{"formula": "hydroxylated α-cristobalite SiO2(101) (single silanols, 4.9 OH/nm²)", "case": "reaction O-Zr(C5H5)(NMe2)2* + H2O2 → O-Zr(C5H5)(NMe2)(OOH)* + HNMe2 (co-reactant's ligand exchange; following O-H* + ZrCp(NMe2)3 → O-Zr(C5H5)(NMe2)2* + HNMe2; the grafted Zr is bonded to one O of the surface), 1.63 nm² supercell", "xc": "r²SCAN+rVV10", "net Hirshfeld charge on the reacting N centre at the saddle point [e]": -0.21, "highest occupied level of the slab relative to the vacuum level after the reaction and removal of any gaseous product [eV]": -5.66, "slab LUMO energy relative to vacuum after the reaction step (any gaseous product removed) [eV]": -1.70, "change in outward dipole moment per cell from the pre-reaction to the post-reaction surface (any gaseous product removed) [e Å]": -0.18}
{"formula": "hydroxylated (-111) face of monoclinic-phase HfO2 with singly coordinated OH at 2.3 nm⁻² and bridging OH at 2.3 nm⁻²", "case": "band of the antisymmetric C-H stretch of CH3 bonded to C (2 modes per cell) at the reacting site after the step O-H* + Si(nPr)Cl3 → O-Si(nPr)Cl2* + HCl, cell area 1.3 nm²", "xc": "rev-vdW-DF2", "remark": "such values missed their lab check in r2SCAN+rVV10; the product may have lower forms", "harmonic band position averaged over modes with intensities as weights [1/cm]": 3002}